DFT results

* alpha-GaN, As–Mn complex (As_N–Mn_Ga), charge 0, spin 2, about C3v symmetry, nucleus: Mn with 3 N at 1.99 to 2.00 Å and 1 As at 2.31 Å, part of the defect and with the most spin: HSE06 (remark: transition-metal guests' couplings missed their lab check; the orbital term is left out, and may be large) ⁵⁵Mn principal hyperfine coupling constant of smallest magnitude -61.7 MHz, principal value of A(⁵⁵Mn) with the second-largest magnitude -61.7 MHz, largest-magnitude principal value of the ⁵⁵Mn hyperfine tensor -137 MHz, contact hyperfine coupling of manganese-55 arising from core spin polarization -243 MHz
* InGaZnO4 in P2/m, Mn on Ga's site, Ga and Zn ordered in rows, charge -1, spin 5/2, about Cs symmetry, nucleus: Mn with 5 O at 2.06 to 2.27 Å, part of the defect and with the most spin: HSE06 (remark: transition-metal guests' couplings missed their lab check; the orbital term is left out, and may be large) ⁵⁵Mn principal hyperfine coupling constant of smallest magnitude -147 MHz, principal value of A(⁵⁵Mn) with the second-largest magnitude -150 MHz, largest-magnitude principal value of the ⁵⁵Mn hyperfine tensor -150 MHz, contact hyperfine coupling of manganese-55 arising from core spin polarization -235 MHz